First-principles data

compound & space group & functional & remark & energy of mixing ΔE_mix (reference states: Ca3SeC3 and Ca3SeSi3, both in space group Cmmm) [meV atom⁻¹] \\
\hline
Ca3SeSiC2 & Cmmm & DFT-r2SCAN & doubtful: the cell and its end members may not have kept one structure & 316.6 \\
Ca3SeSi2C & Cmmm & DFT-r2SCAN & doubtful: the cell and its end members may not have kept one structure & 10.34 \\